Simulation summary

Within PET-OMat-S (machine-learned potential), Ni2AgCu5 in C2/m (+3% uniaxial strain along [001], other dimensions held) is found to have an energy relative to the unstrained cell of 7.529 meV/atom and a uniaxial stress, positive in tension of 6.295 GPa.
monoclinic Ga2PAs in Cm, #8 (+1% biaxial strain in the (010) plane) was studied in PET-OMat-S (machine-learned potential), where its energy relative to the unstrained cell equals 1.986 meV/atom and its mean in-plane stress, positive in tension equals 1.431 GPa.
trigonal RuSr2BaSb2O6 in P3m1, #156 (+1% biaxial strain in the (0001) plane) was studied in PET-MAD-S 1.6 (machine-learned potential), where its energy relative to the unstrained cell equals 1.673 meV/atom and its mean in-plane stress, positive in tension equals 1.633 GPa.
Within PET-OMat-S (machine-learned potential), tetragonal VTl2SCl5 in I4mm, #107 (+3% biaxial strain in the (001) plane) is found to have an energy relative to the unstrained cell of 2.334 meV/atom and a mean in-plane stress, positive in tension of 0.434 GPa.
Ca7Bi3O2 in I4/mmm (+2.4% biaxial strain in the (001) plane) was studied in GGA-PBEsol (remark: doubtful), where its energy relative to the unstrained cell equals 5.407 meV/atom.
Within r²SCAN, 6H-Ta2Ba4O9 in P63/m, #176 (-2.4% uniaxial strain along [1-100]) is found to have an energy relative to the unstrained cell of 3.099 meV/atom and a uniaxial stress, positive in tension of -2.377 GPa.
Within PET-OMat-S (machine-learned potential), Ag3Cu4 in I4/mmm (-3% biaxial strain in the (001) plane) is found to have an energy relative to the unstrained cell of 3.538 meV/atom and a mean in-plane stress, positive in tension of -1.319 GPa.
cubic Ru7Ir in Fm-3m, #225 (+2.25% shear strain between [110] and [001]) was studied in GFN1-xTB (tight binding), where its energy relative to the unstrained cell equals 4.150 meV/atom and its shear stress equals 4.287 GPa.